compound	space group	functional	result
strontium calcium fluoride (SrCa₂F)	Fd3̄m, #227	r²SCAN+rVV10	imaginary part of the interband dielectric function at 3 eV 2.3; imaginary part of the interband dielectric function at 5 eV 1.7
CuNiS2	Pmn21	DFT-r2SCAN	imaginary part of the interband dielectric function at 3 eV 4.5; imaginary part of the interband dielectric function at 5 eV 6.2
silver indium antimonide (Ag₄InSb)	F4̄3m, #216	DFT-r2SCAN	imaginary part of the interband dielectric function at 3 eV 11; imaginary part of the interband dielectric function at 5 eV 4.2
Ba-Zn-Ga compound Ba₂ZnGa₃	Fmmm, #69	DFT-r2SCAN	imaginary part of the interband dielectric function at 3 eV 9.5; imaginary part of the interband dielectric function at 5 eV 6.5
La3Ge5	Cmcm	DFT-r2SCAN	imaginary part of the interband dielectric function at 3 eV 16; imaginary part of the interband dielectric function at 5 eV 9.7
Ni6IrPt	P4/mmm	DFT-r2SCAN	imaginary part of the interband dielectric function at 3 eV 12; imaginary part of the interband dielectric function at 5 eV 5.2
Ta-Pd-Al compound TaPd₈Al₂	C2/m, #12	DFT-r2SCAN	imaginary part of the interband dielectric function at 3 eV 17; imaginary part of the interband dielectric function at 5 eV 6.2
LaRh₆GeSi₃	P6̄m2, #187	DFT-r2SCAN	imaginary part of the interband dielectric function at 0.5 eV 21; imaginary part of the interband dielectric function at 0.75 eV 36; imaginary part of the interband dielectric function at 1 eV 28; imaginary part of the interband dielectric function at 1.25 eV 26; imaginary part of the interband dielectric function at 1.5 eV 24; imaginary part of the interband dielectric function at 2 eV 23